Q: What does r2SCAN give for a Si vacancy near the interface of nitrided SiO2 on Si0.75Ge0.25(110) strained to Si (2.7 Å into the Si0.75Ge0.25 from interface 1, at a site bonded to 2 Ge + 2 Si) (remark: one site in one model; one charge is only metastable; the same calculation in HSE06 missed its lab check)?
A: The -1/-2 trap level above the Si<sub>0.75</sub>Ge<sub>0.25</sub> valence band edge is 0.66 eV.

Q: What does PBEsol on r²SCAN geometries give for Ir substituting for Ta (IrTa) in hexagonal TaN (tantalum(III) nitride) (P-6m2) (remark: not checked against measurements; may not be converged with the cell's size)?
A: The defect formation energy of dissolved Ir, chemical potentials fixed by bulk Ir and bulk Ta is 4.87 eV.